DFT results

Calculations on the gas-phase reaction SeH2 → Se + H2 with CCSD(T)//PBE0-D3(BJ) (remark: not checked against measurements) yield a ΔH_rxn at 298 K of 203.8 kJ/mol. With ωB97M-V//PBE0-D3(BJ), we obtain for the gas-phase reaction SeHI → Se + HI (remark: not checked against measurements; spin-orbit coupling is treated only roughly) a ΔH_rxn at 298 K of 181.9 kJ/mol, a Gibbs free energy of reaction at 298 K and 1 bar of 152 kJ/mol, a Gibbs free energy of reaction at 500 K and 1 bar of 131 kJ/mol and a Gibbs free energy of reaction at 700 K and 1 bar of 111 kJ/mol. Calculations on the gas-phase reaction Hf(CH3O)3Cp + SiH3NHSiH3 → Hf(N(SiH3)2)(CH3O)3 + CpH (second reactant: a molecular model of an imide bridge; surface modeled: silicon nitride) with PBE0-D3(BJ)//ωB97X-D3(BJ) (remark: not checked against measurements) yield a ΔrH(298 K) of 48.4 kJ/mol. With r2SCAN-D4//PBE0-D3(BJ), we obtain for the gas-phase reaction Pt(MeCp)Me3 + HF → PtMe3F + MeCpH (remark: not checked against measurements) a ΔH_rxn at 298 K of 108.7 kJ/mol. Calculations on the gas-phase reaction SiBr3CH3 → SiBr2CH3 + Br with RPBE//PBE0-D3(BJ) (remark: not checked against measurements) yield a ΔrH(298 K) of 337.4 kJ/mol. With r2SCAN-D4//PBE0-D3(BJ), we obtain for the gas-phase reaction Al(CH3)BrCl → AlBrCl + CH3 (remark: not checked against measurements) a ΔrH(298 K) of 319.4 kJ/mol. With PBE0-D3(BJ)//ωB97X-D3(BJ), we obtain for the ligand redistribution SiH2I2(g) + Zn(C2H5)2(g) → SiHI2CH2CH3(g) + ZnH(C2H5)(g) (remark: not checked against measurements) a ΔrH(298 K) of -44.1 kJ/mol. With PW6B95-D3(BJ)//ωB97X-D3(BJ), we obtain for the ligand redistribution Ga(CH3)3(g) + AlH3(g) → GaH(CH3)2(g) + AlH2(CH3)(g) (remark: not checked against measurements) a ΔrH(298 K) of -12.8 kJ/mol. With ωB97M-V//PBE0-D3(BJ), we obtain for the gas-phase reaction Ta(NEt2)5 + HF → TaF(NEt2)4 + HNEt2 (remark: not checked against measurements) a ΔH_rxn at 298 K of -122.6 kJ/mol, a Gibbs free energy of reaction at 298 K and 1 bar of -143 kJ/mol, a Gibbs free energy of reaction at 500 K and 1 bar of -156 kJ/mol and a Gibbs free energy of reaction at 700 K and 1 bar of -168 kJ/mol. With ωB97M-V//PBE0-D3(BJ), we obtain for the gas-phase reaction TaF4(OEt) → TaHF4 + MeCHO (remark: not checked against measurements) a ΔH_rxn at 298 K of 224.9 kJ/mol, a Gibbs free energy of reaction at 298 K and 1 bar of 177 kJ/mol, a Gibbs free energy of reaction at 500 K and 1 bar of 142 kJ/mol and a Gibbs free energy of reaction at 700 K and 1 bar of 106 kJ/mol. With CCSD(T)//ωB97X-D3(BJ), we obtain for the gas-phase insertion Al(CH3)3 + SiH2 → Al(SiH2CH3)(CH3)2 a ΔrH(298 K) of -216.0 kJ/mol. With rev-vdW-DF2//PBE0-D3(BJ), we obtain for the gas-phase reaction AlH2Cl → AlCl + H2 (remark: not checked against measurements) a ΔrH(298 K) of 52.7 kJ/mol.